{"compound": "TaWO5", "space_group": "P21/m", "method": "r2SCAN+U", "calculated electronic band gap [eV]": 0.79}
{"compound": "BaZrSnO5", "space_group": "#12", "method": "DFT-r2SCAN", "enthalpy of formation [eV atom⁻¹]": -2.88}
{"compound": "Fe2O3", "space_group": "#148", "method": "r2SCAN+U", "magnetic moment [μB per atom]": 1.00, "observed": "Fe2O3 (γ (cubic, spinel type), Fd-3m): saturation moment per atom 0.478 μB (at saturation)"}
{"compound": "Cs4Ag2VPS8", "space_group": "F222", "method": "DFT-HSE06", "magnetic moment [μB per atom]": 0.00}
{"compound": "HfMo3O6", "space_group": "P63/mcm", "method": "DFT-r2SCAN", "volume [A^3/atom]": 11.3}
{"compound": "Ag2MgGeS4", "space_group": "#7", "method": "DFT-HSE06", "calculated smallest direct gap [eV]": 2.57}
{"compound": "(102)-oriented TiMnH surface", "space_group": "#123", "method": "DFT-r2SCAN", "γ_surf [J m-2]": 1.86}
{"compound": "LaNbF7", "space_group": "#15", "method": "r2SCAN+rVV10", "enthalpy of formation [eV atom⁻¹]": -3.82}
{"compound": "SrZrSi", "space_group": "#139", "method": "DFT-r2SCAN", "enthalpy of formation [eV atom⁻¹]": -0.46}
{"compound": "Nb3P4", "space_group": "#12", "method": "r2SCAN+rVV10", "enthalpy of formation [eV atom⁻¹]": -0.70}
{"compound": "NiMnO3", "space_group": "#58", "method": "r2SCAN+U", "mass density [g/cm^3]": 5.31, "E_hull (compound itself excluded from the hull) [meV per atom]": 157}
{"compound": "Sc3AlO6", "space_group": "R-3", "method": "diffusion Monte Carlo on cohesion (with LDA's fixed nodes, against r2SCAN)", "change in cohesive energy on going from DFT to diffusion QMC [eV atom⁻¹]": -0.08}
{"compound": "Ge2NbO6", "space_group": "#14", "method": "DFT-r2SCAN", "calculated electronic band gap [eV]": 2.05}
{"compound": "NaCa2Ni2O6", "space_group": "#15", "method": "r2SCAN+U", "maximum local magnetic moment [μ_B]": 1.95, "magnetisation μ0M [T]": 0.00, "energy of the lowest non-ferromagnetic order relative to the ferromagnetic state [meV per magnetic atom]": -7}
{"compound": "LuIrO4", "space_group": "#62", "method": "DFT-r2SCAN", "volume [A^3/atom]": 12.8}
{"compound": "Fe2IrPd", "space_group": "#166", "method": "DFT-r2SCAN", "volume [A^3/atom]": 13.5}